Compound	Space group	Case	Functional	Remark	Average in-plane stress (tensile positive) [GPa]
AlGaInScO6	R3	ε_biax = -3% in the (0001) plane	GGA-PBEsol	-	-13.01
Ga3AsSb2	I-4m2	+3% biaxial (001) strain at constant perpendicular cell length	LAK	-	3.241
SnCdO3	R32	ε_biax = -3% in the (0001) plane	GGA-PBEsol	-	-9.012
WS3	Pm-3m	ε_biax = +2.4% in the (111) plane	rev-vdW-DF2	-	2.622
Ga6TeS2Se3	P321	ε_biax = -3.6% in the (0001) plane	PBE+D3(BJ)	-	-4.651
Ge5SiN8	F-43m	-3% biaxial strain in the (001) plane	GGA-PBE	-	-14.12
half-Heusler CoTiSb	-	-3% biaxial (111) strain at constant perpendicular cell length	revPBE	doubtful	-10.87
four-layer hexagonal RuBaO3	-	ε_biax = +3% in the (0001) plane	GGA-PBEsol	-	6.675
Ge2Sb2Te5	Cm	ε_biax = +1% in the (001) plane	rev-vdW-DF2	-	0.832
GeSi4C4Sn	Imm2	+3% biaxial (001) strain at constant perpendicular cell length	GGA-PBEsol	-	9.294
BPS4	I222	ε_biax = +3.6% in the (001) plane	r²SCAN+D3(BJ)	-	3.169
orthorhombic CuSrO2	-	-1.5% biaxial (001) strain at constant perpendicular cell length	GGA-PBE	doubtful	-3.521